Computed values

Crystal; Space group; System; Functional; Remark; Substitution energy [eV]
UI2O8; P21/c; Cl substituting for O (site 2 of 4), 1 in 32; SevenNet-l3i5+D3(BJ) (machine-learned potential); -; 1.26
hexagonal Zr3O; P6_322; point defect Bi_Zr, substituted fraction x = 1/18; DFT-r2SCAN; -; 0.96
CuAu-ordered CuInS2; -; point defect Ir_In, substituted fraction x = 1/8; DFT-r2SCAN; -; 2.80
hexagonal Nb4InGaB2; P-6m2; point defect Hg_Ga, substituted fraction x = 1/4; DFT-PBEsol; -; 1.01
InGaAsSb; Pmn21; Al substituting for Ga, 1 in 8; rVV10; doubtful: it includes the strain energy of another functional's geometry; -0.28
cubic MnFe2Si; Fm-3m; point defect Co_Si, substituted fraction x = 1/8; DFT-PBEsol; -; 2.63
SnTe; Pnma; Pb substituting for Sn, 1 in 16; rVV10; -; -0.12
rhombohedral La2PtSe; R-3m; point defect S_Se, substituted fraction x = 1/7; DFT-r2SCAN; -; -0.19
ZnGeO3; Pnma; Cu substituting for Ge, 1 in 8; vdW-DF2; doubtful: it includes the strain energy of another functional's geometry; 3.94
Ti2Cu3Al3; Pmmm; Hg substituting for Al (site 2 of 3), 1 in 12; DFT-r2SCAN; -; 1.32
triclinic SiO2; P1; point defect Fe_Si (site 4 of 4), substituted fraction x = 1/8; DFT-HSE06; doubtful: it includes the strain energy of another functional's geometry; 6.37
B2 MnPd; Pm-3m; Co substituting for Pd, 1 in 16; DFT-r2SCAN; doubtful; 1.25